Simulation summary

r2SCAN meta-GGA gives ordered SnWS2Te0.5Se1.5 [P3m1, trigonal] (remark: doubtful: it includes the strain energy of another functional's geometry) a mixing energy relative to SnWS2Se2 and SnWS2Te2 in the P3m1 structure of 17.80 meV per atom.